First-principles data

* triclinic ordered TiS1.5Te0.25Se0.25 (space group #1): r2SCAN+D3(BJ) ΔH_f -1.30 eV/atom
* tetragonal ordered Sn0.25Ge0.5Si0.25Te2 (space group #81): DFT-LDA lowest photon energy hν with α ≥ 10 μm⁻¹ 0.990 eV, reflectivity at 589 nm 39.99 %, refractive index at 589 nm 3.609, extinction coefficient k at 589 nm 1.677, refractive index at 193 nm 1.387, extinction coefficient k at 193 nm 1.999
* cubic CdAl7 (space group #225): MACE-MPA-0 (machine-learned potential) mean atomic volume 17.4 Å^3/atom
* monoclinic Hg3Bi2S2Cl8 (space group #12), (100) biaxial strain, ε_∥ = +1.6%, ε_⊥ = 0: rev-vdW-DF2 (remark: doubtful) direction-averaged hole mass m_h (harmonic mean) 3.133 m0
* orthorhombic Pt3AgCu2Al2 (space group #47): r2SCAN meta-GGA Θ_D (elastic) 334.9 K
* trigonal Ga2Bi2Se5 (space group #164): MACE-MPA-0 (machine-learned potential) (remark: doubtful: it includes the strain energy of another functional's geometry) ΔH_f -0.38 eV/atom
* CaSnO3 (space group R-3): TASK average electron effective mass 0.48 m0
* cubic Be3HgS4 (space group #215): LC-ωPBE computed smallest direct gap 8.502 eV
* hexagonal TiIrGe (space group #187): DFT (PBEsol) lowest optical phonon frequency at Γ (imaginary shown as negative) 108.4 cm-1
* monoclinic CsSnH (space group #11): vdW-DF average electron effective mass 0.16 m0
* orthorhombic BaBiCuTe3 (space group #63): PET-OMAD-S (machine-learned potential) mean atomic volume 30.8 Å^3/atom
* trigonal Pb3Mg3SSe5 (space group #156): revPBE0 computed bandgap 1.60 eV
* D019 WCo3: MS1 magnetic moment 0.45 μB/atom
* MoFe3 (space group Pm-3m): DFT (PBEsol) magnetic moment 0.43 μB/atom
* LiCuAg2Cl4 (space group Fmm2): DFT-LDA computed bandgap 0.98 eV
* monoclinic In2HfSiO7 (space group #8), under uniaxial strain of +1.6% in the [001] direction: HSE06 hybrid DFT longest In bond length in the first coordination shell 2.519 Å, average Poisson strain -0.504 %